r²SCAN-D4//ωB97X-D3(BJ) run on gaseous ZnCl(NMe2), name: chloro(dimethylamido)zinc (remark: not checked against measurements) finished: vertical ionization energy = 7.86 eV, AIE = 7.70 eV, AEA = 0.71 eV, vertical electron detachment energy of the anion = 1.97 eV
CCSD(T)//ωB97X-D3(BJ) run on gaseous Al(SiH3), name: (silyl)aluminium (remark: not checked against measurements) finished: vertical ionization energy = 7.70 eV, AIE = 7.46 eV, electron affinity (vertical) = 0.62 eV, AEA = 0.70 eV, vertical electron detachment energy of the anion = 0.75 eV